gas-phase reaction WOCl2 → WCl2 + O by a collision-limit estimate on CCSD(T)//PBE0-D3(BJ) with Lindemann falloff (remark: not checked against measurements; a ground state's spin is unsure) -> log10 of an upper bound on the rate constant in s⁻¹ at 300 °C, in 100 Pa of N2 -52.5
isolated Cu atom on a suspended pristine 1T-TiS2 monolayer, at its adsorption site by r2SCAN+rVV10 (remark: this method missed its lab check) -> perpendicular distance from the mid-plane of the sheet 1.95 Å
gas-phase dissociative electron attachment e⁻ + TeH(SiMe3) → TeH⁻ + SiMe3 by CCSD(T)//ωB97X-D3(BJ) (remark: not checked against measurements) -> thermochemical threshold E_th(0 K) 0.88 eV
a-InGaZnO (In:Ga:Zn = 2:2:1), O atom (bonded to 3 In and 1 Ga; 2.76 Å from the defect) at interstitial H (charge +1; as a hydroxyl; nearest metals Ga at 2.4 Å, Ga at 2.4 Å, In at 2.9 Å, In at 3.1 Å and Ga at 3.1 Å) by HSE06 on r2SCAN geometries (remark: such values missed their lab check; a learned potential made the glass) -> C_Q(¹⁷O) 2.94 MHz
Zr3Al2 (P4_2/mnm, #136), geometry optimized at the r²SCAN level by LAK -> ρ₀λ product along a (constant mean free path approximation) 22.8 ×10⁻¹⁶ Ω m², ρ₀λ product along c (constant mean free path approximation) 11.1 ×10⁻¹⁶ Ω m², ρλ product (constant mean free path, from the direction-averaged conductivity) 16.9 ×10⁻¹⁶ Ω m²
gaseous CoClBr, name: bromochlorocobalt by PBE0-D3(BJ)//ωB97X-D3(BJ) (remark: not checked against measurements) -> vertical IE 10.21 eV, adiabatic ionization energy (AIE) 10.17 eV, electron affinity at the fixed neutral geometry 2.44 eV, adiabatic electron affinity 2.48 eV, vertical detachment energy of the anion 2.60 eV
gas-phase reaction Rh(thd)(C2H4)2 + H2 → RhH(C2H4)2 + Hthd, thd: 2,2,6,6-tetramethyl-3,5-heptanedionato by transition-state theory on PBE0-D3(BJ) (remark: not checked against measurements; the saddle lies below the separated products; oxidative addition wasn't searched) -> log10 of the pseudo-first-order rate constant in s⁻¹ at 100 Pa of co-reactant and 200 °C -7.1, log10 of the pseudo-first-order rate constant in s⁻¹ at 100 Pa of co-reactant and 300 °C -5.1, log10 of the pseudo-first-order rate constant in s⁻¹ at 100 Pa of co-reactant and 400 °C -3.6
cleavage of the Ge–O bond in Ge(OH)3-OH by aqueous HF, microsolvated by 3 extra waters, 1 mol/L etchant, associative route by ωB97M-V/SMD//B3LYP-D4 (remark: this method missed its lab check) -> G_rel of the product complex (25 °C, reference: infinitely separated reactants) -1.5 kJ mol⁻¹